Simulation summary

When Na3NpSb3Se8 (space group #166) is calculated with r²SCAN+rVV10, the shortest Np–Se bond length is 2.83 Å, the shortest Sb–Se bond length is 2.87 Å and the shortest Na–Se bond length is 2.99 Å.
When Rb2Ni2NpS4 (space group #12) is calculated with r2SCAN meta-GGA, the magnetization is 0.056 T and the DOS spin polarization at EF is 100 %.
We ran r²SCAN+U on NiPdNpO6 (space group #163) and found that its shortest Pd–O bond length is 2.01 Å, its shortest Np–O bond length is 2.07 Å and its shortest Ni–O bond length is 2.08 Å.
We ran r2SCAN meta-GGA on LaAm4O(BO3)3 (space group #8) and found that its shortest B–O bond length is 1.38 Å, its shortest La–O bond length is 2.36 Å and its shortest Am–O bond length is 2.42 Å.
We ran r2SCAN meta-GGA on Y3Pd3Cu (space group Imm2) and found that its width of the hyperbolic region is 0.00 eV and its absorptive part ε2 of the interband dielectric function averaged from 800 to 2500 nm is 37.
We ran r2SCAN meta-GGA on Au4InSb3 (space group #65) and found that its C44 is 5.2 GPa, its C55 is 63.8 GPa and its C66 is 7.3 GPa.
We ran r²SCAN shifted to the HSE06 gap+SOC on Hg2Cd2ZnTe5 (space group #119) and found that its long-wavelength refractive index is 3.09, its high-frequency relative permittivity is 9.58, its index of refraction at 589 nm is 3.30, its long-wavelength birefringence is 0.040, its optical anisotropy Δn (589 nm) is 0.156 and its photon energy at which the direct absorption coefficient reaches 1 μm⁻¹ is 0.63 eV.
When La3CAs (space group #63) is calculated with r²SCAN+rVV10, the average QTAIM charge of La is 1.24 e, the average QTAIM charge of C is -1.99 e and the average QTAIM charge of As is -1.73 e.
When Tl5Br4F (space group I4/mmm) is calculated with r²SCAN+rVV10, the ab-plane hole mass is 0.51 m_e and the effective hole mass along the crystallographic c axis is 17 m_e.
When half-Heusler ScPtSb is calculated with r2SCAN meta-GGA, the 5p-projected electron count per Sb site in the occupied bands is 3.7 and the Sb 5p-band center vs. VBM (occupied states) is -3.82 eV.
We ran r2SCAN meta-GGA on Ba3PtAu2 (space group #65) and found that its ΔHf is -0.8 eV/atom.
When MnCo2 (space group P-3m1) is calculated with r2SCAN meta-GGA, the ratio of absorption cross-section to particle volume for a small sphere suspended in water at wavelengths of 400 to 700 nm is 16 μm²/μm³ and the ratio of absorption cross-section to particle volume for a small sphere suspended in water at wavelengths of 700 to 1350 nm is 5.3 μm²/μm³.
We ran r²SCAN+rVV10 on AuScTe2 (space group #14) and found that its average QTAIM charge of Au is -0.61 e, its average QTAIM charge of Sc is 1.67 e and its average QTAIM charge of Te is -0.53 e.
When Co2InGa (space group P4/mmm) is calculated with r2SCAN meta-GGA (remark: metallic, and in good metals electrons carry most of the heat), the K/μ is 1.90, the longitudinal wave velocity is 4.95 km s⁻¹, the transverse speed of sound is 2.75 km s⁻¹, the average speed of sound is 3.06 km s⁻¹, the Debye temperature is 383 K and the minimal lattice thermal conductivity (k_min) is 1.0 W/m-K.
When CrMo2Te6 (space group C2/m) is calculated with r²SCAN+rVV10, the average QTAIM charge of Cr is 0.93 e, the average QTAIM charge of Mo is 0.66 e and the average QTAIM charge of Te is -0.38 e.
When MgCuP (space group #186) is calculated with r2SCAN meta-GGA, the shear modulus of elasticity is 45.2 GPa, the Young's modulus (Y) is 117 GPa, the negative ratio of transverse to axial strain is 0.30, the density ρ is 4.43 g/cm3, the bulk modulus under hydrostatic loading is 93.3 GPa and the universal anisotropy index A^U is 0.22.
When Pd3VTe8 (space group #12) is calculated with r²SCAN+rVV10, the ΔHf is -0.3 eV/atom.
We ran r2SCAN meta-GGA on ZnAuF6 (space group #148) and found that its separation of the two highest valence bands in the VBM spin channel is 1.05 eV.
When TaVNi14 (space group #123) is calculated with r2SCAN meta-GGA, the 5d-projected electron count per Ta site in the occupied bands is 4.2, the Ta 5d-band center vs. EF (occupied states) is -3.75 eV, the 3d-projected electron count per V site in the occupied bands is 3.9, the V 3d-band center vs. EF (occupied states) is -2.73 eV, the 3d-projected electron count per Ni site in the occupied bands is 8.8 and the Ni 3d-band center vs. EF (occupied states) is -2.27 eV.
When NiAsTe4 (space group P2/m) is calculated with r²SCAN+rVV10, the color coordinate L* is 77, the redness (a*) is 0.00, the b* is -6 and the C* is 6.
We ran r2SCAN meta-GGA on the Mössbauer signal from 193Ir nuclei in LaIrAl4 (space group #63) and found that its Ir isomer shift relative to Ir metal is 1.14 mm/s.
We ran r2SCAN meta-GGA on NaAgPtF6 (space group P-31c) and found that its me* in the ab plane is 4.4 m_e and its effective mass of electrons along the crystallographic c axis is 1.9 m_e.
We ran r2SCAN meta-GGA on VCoRhPt (space group #47) and found that its shortest Co–Pt bond length is 2.64 Å and its shortest V–Rh bond length is 2.64 Å.
We ran r2SCAN meta-GGA on TiTa5Ru6 (space group #71) and found that its shortest Ti–Ru bond length is 2.62 Å and its shortest Ta–Ru bond length is 2.67 Å.
We ran r2SCAN meta-GGA on LaMg2Pt (space group #63) and found that its C44 is 34.2 GPa, its C55 is 50.1 GPa and its C66 is 24.6 GPa.
We ran r2SCAN meta-GGA on VWP2 (space group Pmc21) and found that its 3d-projected electron count per V site in the occupied bands is 4.0, its V 3d-band center vs. EF (occupied states) is -2.37 eV, its 5d-projected electron count per W site in the occupied bands is 5.2, its W 5d-band center vs. EF (occupied states) is -3.46 eV, its 3p-projected electron count per P site in the occupied bands is 3.6 and its P 3p-band center vs. EF (occupied states) is -4.68 eV.
When MoSnSb (space group #70) is calculated with r2SCAN meta-GGA, the electronic DOS at the Fermi energy is 0.73 per eV per atom.
When C3H7CdNO6 (space group #33) is calculated with r²SCAN+SOC, the hole-band spin splitting is 0.00 meV and the spin-splitting energy ΔE (CB) is 0.00 meV.
We ran r2SCAN meta-GGA on Sc6AlSn2 (space group P-62m) and found that its average QTAIM charge of Sc is 1.28 e, its average QTAIM charge of Al is -2.83 e and its average QTAIM charge of Sn is -2.43 e.
We ran r2SCAN meta-GGA on Au4GaSn5 (space group #71) and found that its imaginary part of the interband dielectric function at 0.5 eV is 99, its imaginary part of the interband dielectric function at 0.75 eV is 73, its imaginary part of the interband dielectric function at 1 eV is 68, its imaginary part of the interband dielectric function at 1.25 eV is 48, its imaginary part of the interband dielectric function at 1.5 eV is 34 and its imaginary part of the interband dielectric function at 2 eV is 18.
When BaPd2Si2 (space group C2/c) is calculated with r2SCAN meta-GGA, the ΔHf is -0.8 eV/atom.
We ran r²SCAN+rVV10 on Ni3IrTe8 (space group #12) and found that its C44 is 44.5 GPa, its C55 is 18.4 GPa, its C66 is 19.3 GPa, its C15 is -1.7 GPa, its C25 is 8.9 GPa and its C35 is -9.9 GPa.